- P adsorbate on a stepped Ru(10-15) slab, 1.0 P atoms/nm², most stable site: RPBE on rescaled rev-vdW-DF2 geometries (remark: the same calculation in rev-vdW-DF2 missed its lab check on pure metals) phosphorus adsorption energy ΔE<sub>ads</sub> referenced to PH<sub>3</sub>(g) − 3/2 H<sub>2</sub>(g) (negative values are exothermic) -2.47 eV
- Al diffusion in fcc Ir (bulk): DFT (PBEsol) (remark: the same calculation in r2SCAN missed its lab check) sum of migration energy and any defect formation energy 4.45 eV
- V_Ga near the interface of Al<sub>2</sub>O<sub>3</sub> with the As-terminated (001) face of In<sub>0.5</sub>Ga<sub>0.5</sub>As, 5.4 Å into the In0.5Ga0.5As from interface 1, the upper As-terminated (001) face of In0.5Ga0.5As against Al2O3, at a site bonded to 4 As: TASK (remark: one site in one model; shallow levels aren't counted; the defect moves or rebonds away from this site) equilibrium charge state with E<sub>F</sub> = E<sub>VBM</sub> of In<sub>0.5</sub>Ga<sub>0.5</sub>As 1 e, most stable defect charge when the Fermi energy is at the bottom of the In<sub>0.5</sub>Ga<sub>0.5</sub>As conduction band -3 e
- amorphous In-Ga-Zn oxide (In:Ga:Zn = 3:2:1), O atom (bonded to 1 In and 2 Ga; to 2 In and 2 Ga without the defect; 2.97 Å from the defect) at an O vacancy holding one H (charge -1; as H on metal; the missing O was bonded to 1 In, 1 Ga and 1 Zn; nearest metals In at 1.9 Å, Ga at 2.0 Å, Zn at 2.4 Å, In at 2.5 Å and Ga at 3.0 Å): LAK on r2SCAN geometries (remark: such values missed their lab check; a learned potential made the glass; it may ionize in a larger cell; metals trap two of the electrons, and in HSE06 such forms are almost never as stable as charge +1; includes a lasting rearrangement of the glass) nuclear quadrupole coupling constant C_Q of ¹⁷O 3.99 MHz
- 4H-SiC, nearest-neighbor F<sub>i</sub>–Mg<sub>Si</sub> pair, 4H polytype, charge -1, C1 but nearly Cs symmetry, atom: the defect's F, with 1 C and 1 Mg as neighbours: DFT (r2SCAN) (remark: the structure changed as it relaxed; further local modes may be missing) highest local vibrational mode (LVM) frequency with only this atom allowed to move 824 cm⁻¹, single-atom vibrational frequency along the axis of intermediate stiffness with all other atoms frozen 236 cm⁻¹, Einstein wavenumber along the softest principal axis (all other atoms fixed) 123 cm⁻¹
- the gas-phase dissociative ionization e⁻ + Cu(NMe2)2 → Cu(NMe2) + NMe2⁺ (rearranged) + 2 e⁻: ωB97M-V//ωB97X-D3(BJ) (remark: not checked against measurements) thermochemical threshold at 0 K 8.20 eV
- ordered Hf<sub>0.5</sub>Zr<sub>0.5</sub>O<sub>2</sub> (space group Pc), nearest-neighbor H<sub>i</sub>–W<sub>Hf</sub> pair, polar orthorhombic phase, Hf and Zr in alternate (001) planes, charge -2, spin 1/2, about C1 symmetry, nucleus: Zr with 7 O at 2.03 to 2.35 Å, 3.76 Å from the atom with the most spin: r2SCAN on HSE06 geometries (remark: not checked against measurements) quadrupolar coupling constant of ⁹¹Zr 25.8 MHz
- Ni<sub>3</sub>Si (space group Pm-3m), Cd<sub>i</sub> migration: DFT (r2SCAN) q<sub>Bader</sub>(Cd) at the transition state -0.10 e, magnetic moment of Cd at the transition state 0 μ_B, V<sub>rel</sub> (saddle point) 31.4 Å3, minimum Cd-Ni distance at the transition state 2.25 angstrom, minimum Cd-Si distance at the transition state 2.36 angstrom
- wurtzite AlN, nearest-neighbor Hf<sub>Al</sub>–Be<sub>Al</sub> pair, in its lowest form at each charge: DFT (r2SCAN) (remark: not checked against measurements) lowest eigenvalue of the elastic dipole tensor in charge state 0 (positive for lattice expansion) -0.6 eV, P<sub>2</sub> (q = 0), elastic dipole tensor eigenvalue with P<sub>1</sub> ≤ P<sub>2</sub> ≤ P<sub>3</sub> (positive for expansion) 6.4 eV, largest principal value of the elastic dipole tensor in charge state 0 (positive for lattice expansion) 6.8 eV
- Pca2_1 ZrO<sub>2</sub> (011) slab in vacuum (8 cation layers), polar axis c, with 1 × (O replaced by NH) on each face per 38 Å² cell: r2SCAN+rVV10 (remark: not checked against measurements; it may have no barrier to the lower form; only metastable) avg. cation Bader charge, cation layer no. 7 from positive polar face 2.63 e, avg. cation Bader charge, cation layer no. 8 from positive polar face 2.58 e
- tetragonal (P4mm) PbTiO<sub>3</sub>(001) sandwiched between RuO<sub>2</sub>-terminated SrRuO<sub>3</sub>(001) electrodes under short-circuit conditions, 17 cation planes thick, ending in PbO, cubic perovskite SrRuO3 strained to fit the film, abrupt single-domain model, with Ca in place of all the outermost cations at its top interface, at the top electrode: TASK on r2SCAN+rVV10 geometries (remark: the same calculation in r2SCAN+rVV10 missed its lab check; sensitive to spin; a band edge is near the Fermi level in r2SCAN+rVV10, so carriers may spill into the film; includes any change in the interface's bonding) n-type SBH difference between polarization states (away from minus toward the electrode) 1.72 eV
- bare Cu(111) surface, reaction SiH3* → SiH2* + H* (further dissociation; following SiH4 → SiH3* + H*; the grafted Si is bonded to three Cu of the surface), 0.88 nm² cell: rev-vdW-DF2//r2SCAN+rVV10 (remark: not checked against measurements) reaction barrier 0.38 eV, energy barrier of the reverse step 0.13 eV
- bare rutile SnO2(110), ordered monolayer of the thiol C6H5F9S (R-SH → RS* + H*, R = 1H,1H,2H,2H-perfluorohexyl, H* on a surface anion), 2.33 molecules per nm², 1 per cell: rev-vdW-DF2 (remark: this kind of calculation missed its lab check; sensitive to the slab's thickness; such tilts were far too large) tail-group tilt (from surface normal) 60 deg
- Al (space group Fm-3m), kink in the close-packed type-B ledge, whose riser is a triangular microfacet, on the (111) surface, unreconstructed, from the vicinal (13 15 7) surface with kinks 9.9 Å apart and terraces 8.2 Å wide, mean over the Al atoms with 7 neighbours within 3.41 Å: DFT (PBEsol) displacement Δz from the ideal bulk site along the outward normal of the vicinal surface -0.09 angstrom, average change from bulk in the lengths of bonds to neighboring atoms -1.6 %
- bixbyite In<sub>2</sub>O<sub>3</sub>, nearest-neighbor Mg<sub>In</sub>–Ga<sub>In</sub> pair, charge 0, spin 1/2, on the In site with 6 O at a mean 2.18 Å and the In site with 6 O at a mean 2.19 Å, about C1 symmetry, nucleus: Mg with 6 O at 2.09 to 2.19 Å, part of the defect, 2.15 Å from the atom with the most spin: DD-PBE0 on HSE06 geometries (remark: a lower, rearranged state exists) ²⁵Mg quadrupolar coupling constant C<sub>Q</sub> -4.38 MHz, net spin within the atom's Voronoi cell -0.007 electrons
- α-cristobalite SiO2(101) with 4.9 single silanols per nm², band of the O-C stretch of CH3 bonded to O (the lower in wavenumber of 2 such; one mode per cell) at the reacting site after the step O-Hf(OMe)3* → O-HfH(OMe)2* + H2C=O (earlier: Hf(OMe)4 monomer binds at O-H and loses OMe as MeOH), 1.6 nm² cell: rev-vdW-DF2 (remark: not checked against measurements; the product may have lower forms) IR intensity per cell from the dynamic dipole normal to the surface 5.0 km/mol
- amorphous mixed oxide of indium, gallium and zinc in the atomic proportions 1:1:2, In atom (bonded to 5 O at 2.04 to 2.25 Å), defect-free, quenched sample 8: r2SCAN with semicore states (remark: such values missed their lab check, which had only other elements; a learned potential made the glass) C_Q (e²qQ/h) of ¹¹⁵In 158 MHz
- clean AlAs(001)-c(4×4)β, reaction In(CH3)3(g) → In(CH3)2* + CH3* (dissociative adsorption) at the two atoms of one dimer (bare As and bare As), the dimer is the middle one of its block, 1.28 nm² cell: HSE06-D3(BJ)//r2SCAN+rVV10 (remark: its k-points omit Γ, so the gap may be too wide) calculated thin-slab band gap with surface states for the starting surface 1.63 eV, pre-reaction HOMO level of the slab relative to E<sub>vac</sub> -5.55 eV, vacuum-aligned lowest empty level of the slab before the surface reaction -3.92 eV
- I abstraction by adsorbed Al(CH<sub>3</sub>CH(CH<sub>2</sub>)CH<sub>3</sub>)3 from CuI* to form Al(CH<sub>3</sub>CH(CH<sub>2</sub>)CH<sub>3</sub>)3I* and Cu* over θ phase CuAl<sub>2</sub>(101) terminated by Al and Cu: RPBE//rev-vdW-DF2 (remark: this method puts whole depositions too far uphill) energy change of the surface reaction, each species adsorbed on its own -0.03 eV
- β-Si<sub>3</sub>N<sub>4</sub>(0001) (NH<sub>2</sub>: 6.0 nm⁻², NH: 6.0 nm⁻²), band of the symmetric N-H stretch of weakly hydrogen-bonded NH2 bonded to Hf and Si (one mode per cell) at the reacting site before the step N-Hf(NH2)(NMe2)2* + NH3 → N-Hf(NH2)2(NMe2)* + HNMe2 (earlier: Hf(NMe2)4 binds at N-H and loses NMe2 as HNMe2, then NH3 replaces the grafted group's NMe2 with NH2, releasing HNMe2), 1.5 nm² cell: r2SCAN+rVV10 (remark: such values missed their lab check in r2SCAN+rVV10) band position (harmonic approximation) 3455 cm⁻¹, harmonic vibrational frequency upon H-to-D isotopic substitution 2500 cm⁻¹
- pristine Au(111), ordered monolayer of the carboxylic acid C8H8O2 (R-COOH → RCOO* + ½ H2, R = benzyl), 3.92 molecules per nm², 2 per cell: optB88-vdW on rev-vdW-DF2 geometries (remark: not checked against measurements; without the herringbone reconstruction) ΔE<sub>rxn</sub> per molecule (vs uncoated surface + gas, negative if favourable) -0.42 eV
- one N atom on free-standing graphene with a divacancy whose 4 rim atoms each carry one H: HSE06-D3(BJ) on r2SCAN+rVV10 geometries (remark: r2SCAN+rVV10 missed the one such barrier measured; partly strain, at r2SCAN+rVV10's lattice constant) E<sub>TS</sub> for permeation (relative to the free atom) 0.13 eV, E<sub>TS</sub> for penetration relative to ½ N<sub>2</sub> 5.00 eV, ΔE<sub>TS</sub> (permeation, pristine-sheet adatom reference) 0.54 eV
- In-Ga-O in the amorphous phase (In:Ga at. ratio 1:5), O atom (bonded to 3 Ga; 3.77 Å from the defect) at interstitial H (charge -1; as H on metal; nearest metals Ga at 1.5 Å, In at 2.5 Å, Ga at 2.8 Å, Ga at 2.9 Å and Ga at 3.2 Å): HSE06 on r2SCAN geometries (remark: such values missed their lab check; a learned potential made the glass; usually not the lowest form at this charge) nuclear quadrupole coupling constant C_Q of ¹⁷O 5.84 MHz
- pristine Ti(0001), ordered monolayer of the thiol C6H6S (R-SH → RS* + ½ H2, R = phenyl), 4.49 molecules per nm², 2 per cell: rev-vdW-DF2 (remark: not checked against measurements; r2SCAN+rVV10's magnetism here may be an artefact) φ (uncoated substrate) 4.59 eV